{"formula": "BiFeO3", "sg": "Pna21", "xc": "r2SCAN+U", "ρ_calc [g/cc]": 7.66, "decomposition energy (negative if stable) [meV atom⁻¹]": 8, "experimental value": "BiFeO3 (R3c): density = 8.31 g/cm³ (polycrystal, pycnometer)"}
{"formula": "Bi1 Cs3 Te3", "sg": "Pnma", "xc": "r2SCAN+rVV10", "ρ_calc [g/cc]": 4.49, "decomposition energy (negative if stable) [meV atom⁻¹]": 27, "cohesive energy [eV atom⁻¹]": 2.73}
{"formula": "chalcopyrite ZnSnN₂", "xc": "r2SCAN", "ρ_calc [g/cc]": 6.53, "decomposition energy (negative if stable) [meV atom⁻¹]": 8, "cohesive energy [eV atom⁻¹]": 3.66}
{"formula": "CuTaS2", "sg": "R3m", "xc": "r2SCAN", "ρ_calc [g/cc]": 7.90, "cohesive energy [eV atom⁻¹]": 5.34, "N(EF) [per eV per atom]": 0.019}
{"formula": "Ba2 Sb4 Si1", "sg": "P1̄", "xc": "r2SCAN", "ρ_calc [g/cc]": 5.43, "decomposition energy (negative if stable) [meV atom⁻¹]": 85, "cohesive energy [eV atom⁻¹]": 3.39, "N(EF) [per eV per atom]": 0.04}
{"formula": "N1 Rh1 Ru1 Y4 Zr1", "sg": "C2", "xc": "r2SCAN", "ρ_calc [g/cc]": 6.45, "decomposition energy (negative if stable) [meV atom⁻¹]": 83, "cohesive energy [eV atom⁻¹]": 5.68, "N(EF) [per eV per atom]": 0.71}
{"formula": "B1 S1", "sg": "P2/m", "xc": "r2SCAN", "ρ_calc [g/cc]": 2.61, "cohesive energy [eV atom⁻¹]": 4.98}
{"formula": "Ge3 La2 Se5 Te5", "sg": "Pmn2₁", "xc": "r2SCAN+rVV10", "ρ_calc [g/cc]": 6.02, "decomposition energy (negative if stable) [meV atom⁻¹]": 56, "cohesive energy [eV atom⁻¹]": 3.92, "N(EF) [per eV per atom]": 0.15}
{"formula": "Mg3Al4N6", "sg": "P-3m1", "xc": "r2SCAN", "ρ_calc [g/cc]": 3.10, "decomposition energy (negative if stable) [meV atom⁻¹]": 191, "cohesive energy [eV atom⁻¹]": 4.88, "experimental value": "Mg3Al4N6 (hexagonal): density = 3.1 g/cm³"}
{"formula": "Al1 Si2 Te6 Tl3", "sg": "P3̄1c", "xc": "r2SCAN+rVV10", "ρ_calc [g/cc]": 6.12, "decomposition energy (negative if stable) [meV atom⁻¹]": 48, "cohesive energy [eV atom⁻¹]": 3.24}
{"formula": "La2 O12 Ta3 Y1", "sg": "C2/c", "xc": "r2SCAN", "ρ_calc [g/cc]": 7.63, "decomposition energy (negative if stable) [meV atom⁻¹]": 15, "cohesive energy [eV atom⁻¹]": 7.41}
{"formula": "C36 TaZn₂", "sg": "P6₃/mmc", "xc": "r2SCAN", "ρ_calc [g/cc]": 11.87, "decomposition energy (negative if stable) [meV atom⁻¹]": -33, "cohesive energy [eV atom⁻¹]": 3.76, "N(EF) [per eV per atom]": 0.30}